First-principles data

Task: estimate the HSEsol result for GeSi₅ (100) [Imm2, #44] (H-passivated thin film, t = 5.8 Å).
Answer: computed band gap 2.14 eV

Task: estimate the DFT-LDA result for ordered TaWSe₃.₅Te₀.₅ [Cm, #8].
Answer: computed band gap 0.00 eV